1. amorphous (Al2O3)0.626(TiO2)0.374: r2SCAN+rVV10 (remark: a learned potential made the glass) site-averaged Al Born charge 2.94 e, site-averaged O Born charge -2.01 e, site-averaged Ti Born charge 4.24 e
2. amorphous (Al2O3)0.905(SrO)0.095: r2SCAN+rVV10 (remark: a learned potential made the glass) κ_min (Cahill-Pohl, 300 K) 1.4 W m-1 K-1, Cahill–Pohl κ_min in the high-temperature limit 1.9 W m-1 K-1, v_L 7.91 km s⁻¹, transverse elastic wave velocity 4.36 km s⁻¹
3. amorphous Si33.33O66.67 (at.%), selenium on the silicon site, mean across sites: HSE06 (remark: this method failed its lab check; a learned potential made the glass; HSE06 spreads holes too much in silica) (2+/+) CTL above the VBM 0.81 eV, (2+/+) CTL below the CBM 6.68 eV, (+/0) CTL above the VBM 1.40 eV, donor ionization energy (+/0) 6.09 eV, acceptor ionization energy (0/-) 5.60 eV, (0/-) CTL below the CBM 1.89 eV
4. amorphous Si0.79Al0.21O0.421N0.983: r2SCAN+rVV10 (remark: a learned potential made the glass) harmonic phonon specific heat at 500 K 0.967 kJ/(kg K), harmonic phonon specific heat at 600 K 1.03 kJ/(kg K)
5. amorphous La20Al20O60 (at.%), titanium at an interstitial site, mean across sites: r2SCAN (remark: the same calculation in HSE06 failed its lab check; a learned potential made the glass) (4+/3+) CTL above the VBM 2.09 eV, (3+/2+) CTL above the VBM 3.03 eV, (2+/+) CTL above the VBM 3.36 eV, (+/0) CTL above the VBM 3.65 eV, (3+/+) CTL above the VBM 3.20 eV, (2+/0) CTL above the VBM 3.50 eV
6. amorphous Si36As28Se36 (at.%): r2SCAN+rVV10 (remark: a learned potential made the glass) harmonic phonon specific heat at 100 K 0.225 kJ/(kg K), harmonic phonon specific heat at 150 K 0.290 kJ/(kg K), harmonic phonon specific heat at 200 K 0.330 kJ/(kg K), harmonic phonon specific heat at 250 K 0.356 kJ/(kg K), harmonic phonon specific heat at 300 K 0.372 kJ/(kg K), harmonic phonon specific heat at 400 K 0.391 kJ/(kg K)
7. amorphous (B2O3)0.568(SiO2)0.305(Li2O)0.127: r2SCAN+rVV10 (remark: a learned potential made the glass) mass per unit volume 2.068 g/cm³, E 39.293 GPa, average coordination number of the cations 3.406, mean bond distance 1.539 Å, E_form -2.607 eV atom⁻¹
8. amorphous Ga14Sb6Te46.4Se33.6 (at.%): r2SCAN+D3 (remark: a learned potential made the glass) E_form -0.149 eV atom⁻¹
9. amorphous (Ta2O5)0.504(BaO)0.496: r2SCAN with HSE06's shift (remark: a learned potential made the glass) theoretical Tauc bandgap E_g 4.981 eV, real part of the refractive index at 633 nm 1.939
10. amorphous In18Ge14Se68 (at.%): r2SCAN (remark: a learned potential made the glass) static dielectric constant 12.450
11. amorphous (HfO2)0.69(SiO2)0.31: r2SCAN+rVV10 (remark: a learned potential made the glass) harmonic phonon specific heat at 500 K 0.392 kJ/(kg K), harmonic phonon specific heat at 600 K 0.409 kJ/(kg K)
12. amorphous Si0.64B0.29Al0.07O0.496N0.882: r2SCAN+rVV10 (remark: a learned potential made the glass) electronic dielectric constant 3.33, static dielectric constant 6.53